Simulation summary

ωB97X-D3(BJ) run on gaseous CrOF2⁺, doublet, cation of: difluorooxochromium finished: energy of zero-point vibrations = 0.230 eV
ωB97X-D3(BJ) run on gaseous Sn(vinyl)4, name: tetravinyltin finished: energy of zero-point vibrations = 4.594 eV